FeMn3 [R-3m, no. 166] by r²SCAN -> total magnetic moment per atom 0.00 μ_B/atom